{"compound": "cyclo[C(CHCH3)CHCHCHCH] adsorbed on Ru(0001)", "method": "rev-vdW-DF2", "ΔZPVE on adsorption [eV]": -0.02, "sum of net atomic Bader charges over the adsorbate [e]": -0.46, "work function change upon adsorption at one adsorbate per 1.02 nm² [eV]": -0.96, "maximum harmonic vibrational wavenumber of the adsorbate [cm-1]": 3099}
{"compound": "O2 adsorbed on Ni-terminated δ-Ni2Si(100) (axes b < a < c)", "method": "rev-vdW-DF2", "remark": "some starts fell apart, so it may be short-lived", "ΔZPVE on adsorption [eV]": 0.04, "sum of net atomic Bader charges over the adsorbate [e]": -1.25, "work function change upon adsorption at one adsorbate per 1.05 nm² [eV]": 0.56, "maximum harmonic vibrational wavenumber of the adsorbate [cm-1]": 630}
{"compound": "MoOCl4/MoSi2(10-11) (hexagonal phase, Si termination)", "method": "rev-vdW-DF2", "ΔZPVE on adsorption [eV]": 0.02, "sum of net atomic Bader charges over the adsorbate [e]": -2.42, "work function change upon adsorption at one adsorbate per 1.07 nm² [eV]": 0.47, "maximum harmonic vibrational wavenumber of the adsorbate [cm-1]": 588}
{"compound": "AlH2(dmap) adsorbed on Al/Ni-terminated NiAl(110)", "system": "dmap: 1-dimethylamino-2-propoxide", "method": "rev-vdW-DF2", "ΔZPVE on adsorption [eV]": 0.02, "sum of net atomic Bader charges over the adsorbate [e]": -0.01, "work function change upon adsorption at one adsorbate per 0.94 nm² [eV]": -1.82, "maximum harmonic vibrational wavenumber of the adsorbate [cm-1]": 3044}
{"compound": "Ni(111) with adsorbed CH3C(CH2)OH", "method": "rev-vdW-DF2", "ΔZPVE on adsorption [eV]": -0.04, "sum of net atomic Bader charges over the adsorbate [e]": -0.13, "work function change upon adsorption at one adsorbate per 0.85 nm² [eV]": -0.70, "maximum harmonic vibrational wavenumber of the adsorbate [cm-1]": 3353}
{"compound": "SiH3OC(CH3)(CHC(CH3)(O))/Mo(321)", "method": "rev-vdW-DF2", "remark": "a lower, chelated state may have been missed; some starts fell apart, so it may be short-lived", "ΔZPVE on adsorption [eV]": -0.1, "sum of net atomic Bader charges over the adsorbate [e]": -1.36, "work function change upon adsorption at one adsorbate per 1.11 nm² [eV]": -0.12, "maximum harmonic vibrational wavenumber of the adsorbate [cm-1]": 3061}
{"compound": "W(110) with adsorbed SiH3N(CH3)2", "method": "rev-vdW-DF2", "ΔZPVE on adsorption [eV]": 0.01, "sum of net atomic Bader charges over the adsorbate [e]": -0.60, "work function change upon adsorption at one adsorbate per 1.14 nm² [eV]": -0.70, "maximum harmonic vibrational wavenumber of the adsorbate [cm-1]": 2999}
{"compound": "H2O adsorbed on Al-terminated Al3Ti(110)", "method": "rev-vdW-DF2", "ΔZPVE on adsorption [eV]": 0.07, "sum of net atomic Bader charges over the adsorbate [e]": -0.11, "work function change upon adsorption at one adsorbate per 1.4 nm² [eV]": -0.38, "maximum harmonic vibrational wavenumber of the adsorbate [cm-1]": 3574}